* RuCo2NiRhAl5 (Amm2): DFT (r2SCAN) spin polarisation near the Fermi level 28.96 %, largest single-site spin moment (m_max) 0.468 Bohr magnetons